Computed values

Formula, Space group, System, Method, Result
SrNiAlGe2, I4mm, -, MACE-MPA-0 (machine-learned potential), softest optical mode frequency at q = 0 (negative if unstable) 96.73 cm-1
Ti2Sn3S7Se3, "P3m1, trigonal", under uniaxial strain of -0.75% in the [11-20] direction, rVV10, softest optical mode frequency at q = 0 (negative if unstable) 15.03 cm-1
InSn, P4/mmm, -, r2SCAN meta-GGA, softest optical mode frequency at q = 0 (negative if unstable) -25.82 cm-1
TaWSi2C4, "P3m1, trigonal", -, r2SCAN meta-GGA, softest optical mode frequency at q = 0 (negative if unstable) 78.25 cm-1
SnPbGe3Si3, "Pm, monoclinic", (001) in-plane biaxial strain of -1.6%, DFT (PBEsol), softest optical mode frequency at q = 0 (negative if unstable) 31.97 cm-1
Sr3VBiO8, "R3m, rhombohedral", -, HISS, softest optical mode frequency at q = 0 (negative if unstable) -170.6 cm-1
Ti3CoIr2Al6, "Cmmm, orthorhombic", pressure: 5 GPa, DFT (PBEsol), softest optical mode frequency at q = 0 (negative if unstable) 107.5 cm-1
Al2B3N5, "Imm2, orthorhombic", (001) in-plane biaxial strain of -2%, DFT (PBEsol), softest optical mode frequency at q = 0 (negative if unstable) 235.8 cm-1; mean κ_lat (T = 300 K) 129.2 W/(m·K); lattice thermal conductivity (κxx + κyy + κzz)/3 at room temperature with one isotope per element 134.4 W/(m·K)